Crystal & Space group & Method & ΔHf [eV per atom] \\
\hline
In2GaSb3 & I-4m2 & r²SCAN+rVV10 & -0.19 \\